| Compound | Space group | Case | Theory | Result |
|---|---|---|---|---|
| trigonal WSTe | P-3m1 | biaxially strained by -2.25% in the (0001) plane | r²SCAN+rVV10 | theoretical smallest direct gap 1.554 eV |
| rhombohedral LuRbAsI | R3m | P = 2 GPa | PBE+D3(BJ) | volume 31.4 Å^3/atom |